Within r²SCAN+U, Li4V2(HPO4)3(PO4) in #1 is found to have a plasma frequency of 0.27 eV, a rms Fermi velocity of 0.29 ×10⁵ m/s, a resistivity times mean free path of 218 ×10⁻¹⁶ Ω m², a lowest plasma frequency of 0.17 eV, a highest plasma frequency of 0.37 eV and a resistivity times mean free path along best axis of 132 ×10⁻¹⁶ Ω m². Within r2SCAN, VWMo in #8 is found to have a plasma frequency of 6.35 eV, a rms Fermi velocity of 6.76 ×10⁵ m/s, a resistivity times mean free path of 8.73 ×10⁻¹⁶ Ω m², a lowest plasma frequency of 6.11 eV, a highest plasma frequency of 6.52 eV and a resistivity times mean free path along best axis of 8.27 ×10⁻¹⁶ Ω m². Within r2SCAN, Ca4Ag3Ga in Pmm2 is found to have a plasma frequency of 3.53 eV, a rms Fermi velocity of 4.38 ×10⁵ m/s, a resistivity times mean free path of 19.4 ×10⁻¹⁶ Ω m², a lowest plasma frequency of 3.00 eV, a highest plasma frequency of 3.94 eV and a resistivity times mean free path along best axis of 16.6 ×10⁻¹⁶ Ω m². Within r2SCAN, V2Ru5Si in #55 is found to have a plasma frequency of 2.84 eV, a rms Fermi velocity of 2.78 ×10⁵ m/s, a resistivity times mean free path of 18.1 ×10⁻¹⁶ Ω m², a lowest plasma frequency of 2.33 eV, a highest plasma frequency of 3.27 eV and a resistivity times mean free path along best axis of 13.3 ×10⁻¹⁶ Ω m².